We ran r²SCAN on BaMg$_{2}$Sr (space group No. 123) and found that its plasma energy is 3.53 eV, its RMS Fermi velocity is 4.85 ×10⁵ m/s, its bulk resistivity × electron mean free path is 21.5 ×10⁻¹⁶ Ω m², its lowest plasma frequency ω$_{p}$ is 3.15 eV, its ω$_{p}$,max is 3.70 eV and its best-axis ρλ is 19.5 ×10⁻¹⁶ Ω m².
We ran r²SCAN on Co$_{4}$Hf$_{5}$In (space group No. 123) and found that its Hf–Co nearest-neighbor distance is 2.73 Å and its Hf–In nearest-neighbor distance is 3.15 Å.
When Fe$_{3}$Ge$_{2}$Sn (space group No. 191) is calculated with r²SCAN, the calculated band gap E$_{g}$ is 0.0 eV.
We ran r²SCAN on AgAlGa (space group No. 12) and found that its CIELAB lightness L* is 89, its colour parameter a* is 0.00, its CIELAB yellow-blue coordinate b* is -3 and its metric chroma C*$_{ab}$ is 3.
When Mg2Pt (space group I4/mcm) is calculated with r²SCAN, the DOS at E$_{F}$ is 0.23 per eV per atom.
When AlBaLaS$_{4}$ (space group No. 11) is calculated with r2SCAN+rVV10, the mean atomic volume is 26 Å3/atom.
We ran r²SCAN on MgIn2 (space group Cmcm) and found that its Mg–In nearest-neighbor distance is 3.12 Å.
We ran r²SCAN on Ir$_{2}$NiS$_{4}$ (space group No. 227) and found that its Ni 3d electron count per atom (filled states) is 8.7, its centroid of the occupied Ni 3d PDOS (E$_{F}$ = 0) is -1.97 eV, its Ir 5d electron count per atom (filled states) is 7.6, its centroid of the occupied Ir 5d PDOS (E$_{F}$ = 0) is -3.13 eV, its S 3p electron count per atom (filled states) is 4.4 and its centroid of the occupied S 3p PDOS (E$_{F}$ = 0) is -4.71 eV.
We ran r²SCAN on Ca$_{2}$O$_{6}$SbSr (space group No. 1) and found that its bulk modulus B$_{0}$ is 102 GPa.
We ran r²SCAN on CLaMn$_{2}$ScSi$_{2}$ (space group No. 8) and found that its La 5d partial density of states at the Fermi level per eV per La atom is 0.35, its La 4f partial density of states at the Fermi level per eV per La atom is 0.051, its Sc 3d partial density of states at the Fermi level per eV per Sc atom is 0.39, its Mn 3d partial density of states at the Fermi level per eV per Mn atom is 0.56, its Si 3p partial density of states at the Fermi level per eV per Si atom is 0.22 and its C 2p partial density of states at the Fermi level per eV per C atom is 0.089.
We ran r²SCAN on Ag$_{2}$Ca$_{2}$Sn$_{2}$Sr (space group No. 166) and found that its reflectance (λ = 450 nm) is 51 %, its reflectance (λ = 550 nm) is 54 %, its reflectance (λ = 633 nm) is 51 % and its reflectance (λ = 650 nm) is 50 %.
When CP$_{2}$Zr$_{6}$ (space group No. 12) is calculated with r²SCAN, the interband contribution to ε$_{2}$ at 3 eV is 14 and the interband contribution to ε$_{2}$ at 5 eV is 11.
We ran r²SCAN on HfNi11P (space group C2/m) and found that its Hf 5d electron count per atom (filled states) is 3.0, its centroid of the occupied Hf 5d PDOS (E$_{F}$ = 0) is -3.13 eV, its Ni 3d electron count per atom (filled states) is 8.8, its centroid of the occupied Ni 3d PDOS (E$_{F}$ = 0) is -2.17 eV, its P 3p electron count per atom (filled states) is 3.8 and its centroid of the occupied P 3p PDOS (E$_{F}$ = 0) is -6.12 eV.
When Co$_{4}$Ge$_{6}$Ti (space group No. 121) is calculated with r²SCAN, the unscreened Drude plasma energy is 2.70 eV, the smallest eigenvalue of the unscreened plasma frequency tensor is 2.29 eV, the ħω of the lowest plasmon is 18.82 eV, the solar absorptance at zero transmittance is 51 %, the visible light transmission (VLT) through a 10 nm film is 23 % and the width of the hyperbolic frequency range is 0.00 eV.
We ran r²SCAN on Ag$_{2}$AlBa (space group No. 166) and found that its width of the hyperbolic frequency range is 0.00 eV and its mean ε2 over 800–2500 nm (interband only, no Drude term) is 20.
When AmEu$_{2}$O$_{6}$Ta (space group No. 14) is calculated with r²SCAN, the magnitude of e²qQ/h at the Ta site is 354 MHz and the highest nuclear quadrupole resonance frequency of tantalum is 69.2 MHz.